Benchmark for Re5Si3 (I4/mcm)

Formation energy: calculated: a learned potential, on a structure that the potential relaxed and DFT didn't, by a learned potential, on a structure that it relaxed and DFT didn't -0.058 eV/atom | measured: -157.3 kJ/mol, or -0.2038 eV/atom (formation enthalpy, tetragonal, 298 K, uncertainty 62.8 kJ/mol)